{"formula": "cubic Ni₃Al", "sg": "Pm3̄m", "case": "Hᵢ, under 1 bar of H2, if no compound forms", "xc": "r²SCAN+rVV10 on rescaled r²SCAN geometries", "remark": "not checked against measurements; run without spin, though r2SCAN would give the crystal moments; beyond the dilute limit, so only a formal value", "base-10 logarithm of the solid solubility of hydrogen at 100 °C in atoms per matrix atom": 3.1, "base-10 logarithm of the solid solubility of hydrogen at 400 °C in atoms per matrix atom": 0.0, "base-10 logarithm of the solid solubility of hydrogen at 800 °C in atoms per matrix atom": -1.5}